First-principles data

We ran r2SCAN+U and HSE06 on MgCo$_{2}$Mn$_{2}$O$_{8}$ in No. 44 (remark: signs depend on the cell's orientation) and found that its e$_{15}$ component of the piezoelectric stress tensor is 0.23 C/m2, its e$_{24}$ component of the piezoelectric stress tensor is -0.32 C/m2, its e$_{31}$ component of the piezoelectric stress tensor is 0.29 C/m2, its e$_{32}$ component of the piezoelectric stress tensor is -0.24 C/m2 and its e$_{33}$ component of the piezoelectric stress tensor is 0.01 C/m2.

When Bi$_{4}$Ti$_{3}$O$_{12}$ in No. 9 is calculated with r2SCAN meta-GGA (remark: signs depend on the cell's orientation), the e$_{11}$ component of the piezoelectric stress tensor is -2.58 C/m2, the e$_{12}$ component of the piezoelectric stress tensor is -0.25 C/m2, the e$_{13}$ component of the piezoelectric stress tensor is -0.21 C/m2, the e$_{15}$ component of the piezoelectric stress tensor is 0.21 C/m2, the e$_{24}$ component of the piezoelectric stress tensor is 5.94 C/m2 and the e$_{26}$ component of the piezoelectric stress tensor is -1.25 C/m2.

We ran r2SCAN+U and HSE06 on ZnNiFe$_{4}$O$_{8}$ in No. 160 (remark: signs depend on the cell's orientation) and found that its e$_{15}$ component of the piezoelectric stress tensor is -0.06 C/m2, its e$_{22}$ component of the piezoelectric stress tensor is 0.15 C/m2, its e$_{31}$ component of the piezoelectric stress tensor is -0.05 C/m2 and its e$_{33}$ component of the piezoelectric stress tensor is 0.22 C/m2.

When MgHgS2 in R3m is calculated with r2SCAN meta-GGA (remark: signs depend on the cell's orientation), the e$_{15}$ component of the piezoelectric stress tensor is 0.20 C/m2, the e$_{22}$ component of the piezoelectric stress tensor is 0.42 C/m2, the e$_{31}$ component of the piezoelectric stress tensor is 0.22 C/m2 and the e$_{33}$ component of the piezoelectric stress tensor is -0.47 C/m2.